(110)-oriented rhodium silicide surface (Pnma, orthorhombic), outer planes as cut: Rh2/Si/Si/Rh2 at depths of 0.0/0.5/0.9/1.4 Å, axes: 5.6 × 3.1 × 6.4 Å / r²SCAN+rVV10//rev-vdW-DF2 (remark: not checked against measurements) / vacuum work function 4.5 eV
gas-phase reaction Hf(iPr)(OMe)3 → Hf(OMe)3 + iPr / CCSD(T)//PBE0-D3(BJ) (remark: not checked against measurements) / bond dissociation enthalpy (BDE) at 298 K 282.2 kJ mol⁻¹
molybdenum (Im-3m, cubic), shear plane (112), shear direction [-1-11], constant isotropic confining pressure 8 GPa, all other stresses relaxed, stress and strain zeroed after pressurization / r2SCAN / frequency of the softest non-translational phonon mode in a small supercell under 17.5% shear strain (negative values denote imaginary modes) 2.64 THz
interstitial H at the Σ5 (210)[001] symmetric tilt grain boundary in CsCl-type RuAl, 0.84 solute atoms per nm² / r2SCAN (remark: not checked against measurements) / lowest segregation energy relative to the same kind of site in bulk RuAl (negative if bound) -0.41 eV
an isolated pair of neutral Be and Se atoms, lowest electronic state found, classical scattering by the repulsive part of the potential, by centre-of-mass energy / scalar-relativistic LDA (remark: not checked against measurements) / σ_MT(E = 100 eV) 2.01 Å² / σ_MT(E = 300 eV) 1.05 Å² / σ_MT(E = 1000 eV) 0.455 Å² / σ_MT(E = 3000 eV) 0.174 Å²
the reaction Mo(C6H6)(NH3)* → Mo(C6H6)* + NH3* on Mo/N-terminated β-Mo2N(001) / rev-vdW-DF2 (remark: this method puts whole depositions too far uphill; close to its periodic image, so may depend on the cell's size; the program warned about an electronic state) / ΔE_rxn (species adsorbed separately) -0.08 eV
clean Ru(0001) surface, surface Ru atom (bonded to 9 Ru, and to O of the adsorbate; level with the adsorbate-free surface's top heavy atom) beside intact adsorbed EtCOOH, adsorption density 0.99 nm⁻² / r²SCAN+rVV10 / minimum Ru–Ru bond length 2.60 Å / max. Ru-Ru bond distance 2.73 Å / substrate–adsorbate bond distance d(Ru–O) 2.14 Å
free-standing (100) slab of polar orthorhombic (Pca21) Hf0.5Zr0.5O2 with 2 cation layers, polar c axis, alternating Hf/Zr planes, 2 × (O → 2 F) per 26 Å² surface cell on each side / one-shot HSE06 on r²SCAN+rVV10 orbitals and geometries (remark: not checked against measurements; rough, as the bare film leaves this phase) / reaction energy relative to the bare film per O replaced by 2 F, consuming HF and releasing H2O (negative if favorable) -1.863 eV